Cu$_4$Ge$_2$SeS$_5$ in P1, No. 1 was studied in SevenNet-0+D3(BJ) (machine-learned potential), where its enthalpy of formation equals -0.4 eV atom⁻¹. Within PET-OMat-S (machine-learned potential), CsLuTe2 in P63/mmc is found to have an enthalpy of formation of -1.3 eV atom⁻¹. Within PBEsol+D3, a (010)-oriented surface of intermetallic Ca$_2$AuGa in Amm2, No. 38 (slab thickness = 8.2 Å) (remark: doubtful: it includes the strain energy of another functional's geometry) is found to have an E$_{surf}$ of 1.0 J m⁻². Hf substituting for V (site 2 of 2) in V2WMoSi8 in P2/m (1 in 4) was studied in BLYP, where its electronic density of states near the Fermi level (within about 0.4 eV) equals 0.306 states/eV per atom. Within HSE06, LiSi2As3 in Imm2 is found to have a cell volume per atom of 21 Å³/atom. The (100) surface of UNiSb2 in P4/nmm (8.6 Å film) was studied in GGA-PBEsol, where its E$_{surf}$ equals 1.2 J m⁻². Within GGA-PBEsol, a substitutional Al impurity at the Co site in intermetallic TiCoNi$_2$ in P4/mmm, No. 123 (1/8 substitution) is found to have a unit cell dimension a of 3.541 angstrom, a c lattice constant of 3.605 angstrom, a mean distance between the dopant and its 12 nearest neighbours of 2.556 angstrom and a ΔV$_{atom}$/V$_{atom}$ of 1.076 %. Within GGA-PBEsol, intermetallic BaAu$_4$Bi in F-43m, No. 216 is found to have a bulk modulus B of 96 GPa. Within PET-MAD-S 1.6 (machine-learned potential), Nb$_4$ZnSnC$_2$ (niobium zinc tin carbide) in P-6m2, No. 187 is found to have a bulk modulus B of 144 GPa. The (11-20) surface of MgZn4S4Te in R3m (3.9 Å film) was studied in PET-MAD-S 1.6 (machine-learned potential), where its E$_{surf}$ equals 0.4 J m⁻². Within HSE06, a (010)-oriented surface of Rb$_2$LiVS$_4$ (rubidium lithium vanadium sulfide) in Fddd, No. 70 (slab thickness = 13.0 Å) is found to have a conduction band minimum below the vacuum level of 3.3 eV. A (110)-oriented surface of intermetallic IrRhZnAl in F-43m, No. 216 (slab thickness = 4.2 Å) was studied in optB88-vdW, where its workfunction equals 5.1 eV. A neutral Y vacancy (site 2 of 2) in intermetallic Y$_3$AgGa$_{12}$ in P4/mmm, No. 123 (32-atom supercell, elemental reference states) was studied in r2SCAN+D3(BJ)-ATM (remark: doubtful: it includes the strain energy of another functional's geometry), where its ΔE$_f$ equals 3.0 eV. A (11-20)-oriented surface of Ta$_2$VO$_6$ (tantalum vanadium oxide) in P-31m, No. 162 (slab thickness = 10.3 Å) was studied in LDA+U (remark: doubtful: it includes the strain energy of another functional's geometry), where its E$_{surf}$ equals 1.7 J m⁻². Within GGA-PBEsol, neutral Hf on the Sc site in Sc$_2$HfB$_6$ (scandium hafnium boride) in P6/mmm, No. 191 (27 atoms per supercell) is found to have an electronic density of states near the Fermi level (within about 0.4 eV) of 0.225 states/eV per atom. A (100)-oriented surface of EuNiGe$_3$ (europium nickel germanide) in I4mm, No. 107 (slab thickness = 6.4 Å) was studied in GGA-PBEsol, where its ⟨d$_{NN}$⟩ equals 2.481 angstrom, its film thickness (nucleus to nucleus) equals 4.474 angstrom and its smallest interatomic separation equals 2.265 angstrom. V3W2Al in P4/mmm was studied in r²SCAN, where its cell volume per atom equals 14 Å³/atom. Within r2SCAN+D3(BJ), a neutral Al vacancy in Al$_2$Se$_5$ (aluminum selenide) in C2/m, No. 12 (42 atoms per supercell) is found to have a mean outward relaxation of the nearest neighbours around the defect of 0.018 angstrom and a maximum host-atom displacement of 0.449 angstrom. A (110)-oriented surface of intermetallic TiTaNiAu in P4mm, No. 99 (slab thickness = 6.7 Å) was studied in TASK, where its workfunction equals 4.1 eV. Within MS0, intermetallic Ta$_3$Mn$_7$FeAl in P3m1, No. 156 is found to have an electronic density of states near the Fermi level (within about 0.4 eV) of 0.919 states/eV per atom, a spin polarization ratio near the Fermi energy of 20.15 % and a maximum local spin moment of 1.845 μB. BaCuSn in P-6m2 was studied in GGA-PBEsol, where its electronic density of states near the Fermi level (within about 0.4 eV) equals 0.747 states/eV per atom. Within OFR2, Ir substituting for Sn in α-Sn in Fd-3m (1 in 32) is found to have an electronic density of states near the Fermi level (within about 0.4 eV) of 0.219 states/eV per atom. intermetallic NbRh$_4$Al$_5$ in P4/mmm, No. 123 was studied in HSE06, where its electronic density of states near the Fermi level (within about 0.2 eV) equals 0.229 states/eV per atom. A substitutional Cs impurity at the Rb site in rubidium calcium fluoride (RbCaF$_3$) in P4/mbm, No. 127 (1/6 substitution) was studied in HISS+SOC, where its calculated largest gap near E$_F$ equals 9.921 eV and its calculated highest occupied to lowest unoccupied eigenvalue gap equals 9.921 eV. Experimentally, undoped RbCaF3 (Pm-3m) has a band gap of 10.9 eV. A nanosheet of rhenium ditelluride (ReTe$_2$) in P-1, No. 2 (2-layer slab) was studied in LDA, where its conduction band minimum below the vacuum level equals 4.0 eV. Within HLE16, Mg$_2$CdZn$_2$Se$_5$ (magnesium cadmium zinc selenide) in R3m, No. 160 is found to have a calculated lowest direct band-gap energy E$_{dir}$ of 2.385 eV. The (111) surface of Mg2RuH6 in Fm-3m (15.2 Å film) was studied in HSE06, where its ionization energy equals 6.2 eV. MgCd$_3$Se$_4$ (magnesium cadmium selenide) in P-43m, No. 215 was studied in LDA, where its calculated largest gap near E$_F$ equals 0.825 eV and its calculated highest occupied to lowest unoccupied eigenvalue gap equals 0.825 eV. Within r²SCAN, a substitutional Cu impurity at the Pd site (site 2 of 4) in intermetallic LaY$_2$Pd$_9$ in P4/mmm, No. 123 (1/18 substitution) is found to have an electronic density of states near the Fermi level (within about 0.4 eV) of 0.268 states/eV per atom. Within HSE06, Ti$_2$IrRhCo$_2$Al$_2$ in P-4m2, No. 115 is found to have an electronic density of states near the Fermi level (within about 0.4 eV) of 0.221 states/eV per atom, a spin polarization ratio near the Fermi energy of 99.48 % and a maximum local spin moment of 1.571 μB. Within HSE06, a substitutional O impurity at the F site (site 3 of 3) in SrGaF$_5$ (strontium gallium fluoride) in C2/c, No. 15 (1/20 substitution) (remark: doubtful) is found to have a calculated largest gap near E$_F$ of 3.841 eV. intermetallic Mg$_{12}$PtIn$_3$ in P4/mmm, No. 123 was studied in GGA-PBEsol, where its electronic density of states near the Fermi level (within about 0.4 eV) equals 0.420 states/eV per atom.